- Nb2AlB6 (#191): r²SCAN energy of formation -0.51 eV per atom
- Nd2Mo3O12 (#15): r²SCAN shear modulus 33 GPa, Young's modulus 84 GPa